Computed values

(10-12) twin boundary of WC-structure TaN doped with Cu on an interstitial site, solute concentration at the boundary of 1 atom/0.69 nm² by RPBE (remark: not checked against measurements) => segregation energy from an interstitial site in bulk TaN (negative if bound) (most stable site) -5.02 eV